Computed values

When monoclinic AgCuInCl₆ (C2, #5) is calculated with HSE06, the maximum absolute local magnetic moment on Cu (atomic-sphere integration) is 0.69 μB.